{"formula": "Pt2Rh3Au4", "sg": "Fmm2", "xc": "SCAN", "remark": "doubtful: it includes the strain energy of another functional's geometry", "energy relative to the composition-weighted average of Pt5Au4 and Rh5Au4 in their I4/mmm forms [meV per atom]": 2.839}